1. BaSrSi4 (P-3m1): PET-OMat-S (machine-learned potential) lowest optical phonon at the zone centre (negative if imaginary) 85.75 cm⁻¹
2. MgAgAs-type TiPtGe, (111) plane strained biaxially by -0.5%: DFT (PBEsol) lowest optical phonon at the zone centre (negative if imaginary) 199.2 cm⁻¹